Calculated properties

We ran HSE06 on Ca2AlF8 (C2/m) and found that its computed lowest direct bandgap is 1.93 eV.

We ran HSE06 on Tl3BiNp2O9 (P-3m1) and found that its computed lowest direct bandgap is 2.70 eV.

When LiLa2VO6 (P-1) is calculated with HSE06, the computed lowest direct bandgap is 4.48 eV and the computed band gap with SOC is 4.46 eV.

We ran HSE06 on GeTe2F12 (Pnnm) and found that its computed lowest direct bandgap is 6.70 eV, its computed band gap with SOC is 6.60 eV and its computed smallest same-k valence-to-conduction gap with SOC is 6.63 eV.

When C9H18Cu2N7 (P-1) is calculated with HSE06, the computed lowest direct bandgap is 3.60 eV.

When ScOF (P2_1/c) is calculated with GW (G0W0 from r2SCAN), the computed lowest direct bandgap is 7.83 eV, the Z factor at the valence band edge is 0.76 and the quasiparticle renormalization factor Z at the CBM is 0.79.

When ordered K2ZnSn0.5Ge0.5 (Amm2) is calculated with HSE06, the computed lowest direct bandgap is 0.99 eV, the computed band gap with SOC is 0.66 eV and the computed smallest same-k valence-to-conduction gap with SOC is 0.99 eV.

We ran HSE06 on CsKPbCl4 (I4mm) and found that its computed lowest direct bandgap is 3.46 eV, its computed band gap with SOC is 2.55 eV and its computed smallest same-k valence-to-conduction gap with SOC is 2.55 eV.